First-principles data

r²SCAN+rVV10 run on Fr2SiAs2 (space group Ibam) finished: average Bader volume of Fr = 44.7 Å3, average Bader volume of Si = 13.9 Å3, average Bader volume of As = 39.5 Å3
r²SCAN+rVV10 run on BiPt4Te8 (space group R-3m, No. 166) finished: average Bader volume of Bi = 30.1 Å3, average Bader volume of Pt = 21.0 Å3, average Bader volume of Te = 34.4 Å3
DFT-r2SCAN run on Tl2Ba4O6(CO3) (space group Cm, No. 8) finished: average Bader volume of Tl = 18.6 Å3, average Bader volume of Ba = 23.9 Å3, average Bader volume of C = 2.8 Å3, average Bader volume of O = 15.5 Å3
r²SCAN+rVV10 run on BaCuSb (space group P63/mmc) finished: average Bader volume of Ba = 27.9 Å3, average Bader volume of Cu = 20.6 Å3, average Bader volume of Sb = 37.6 Å3
r²SCAN+U+rVV10 run on CuFeBr2Cl2 (space group P1, No. 1) finished: average Bader volume of Cu = 14.5 Å3, average Bader volume of Fe = 12.1 Å3, average Bader volume of Br = 34.1 Å3, average Bader volume of Cl = 29.7 Å3
r²SCAN+rVV10 run on BaAlBi2 (space group P4/nmm) finished: average Bader volume of Ba = 30.7 Å3, average Bader volume of Al = 15.1 Å3, average Bader volume of Bi = 46.5 Å3
DFT-r2SCAN run on Zr3RhN (space group Cmcm, No. 63) finished: average Bader volume of Zr = 15.0 Å3, average Bader volume of Rh = 26.6 Å3, average Bader volume of N = 12.7 Å3
DFT-r2SCAN run on Mg15Sb (space group P-6m2, No. 187) finished: average Bader volume of Mg = 16.1 Å3, average Bader volume of Sb = 50.9 Å3